compound	symmetry	system	theory	result
TiWCP	P-6m2	+0.5% uniaxial strain along [0001]	DFT-PBE	avg. transverse strain ε_T -0.178 %
hcp Rh	P63/mmc	at 4.5 GPa	SCAN	electronic density of states near the Fermi level (within about 0.2 eV) 1.554 states/eV per atom; mean Fermi speed 4.062 10⁵ m/s
Hf5ZrN6	P2/m	uniaxial strain ε = -1% along [010]	DFT-r2SCAN	longest N–neighbour distance in the first coordination sphere 2.317 Å; avg. transverse strain ε_T 0.288 %
GaIn3N4	P3m1	-	PBE+SOC	V/N 15.3 Å³ per atom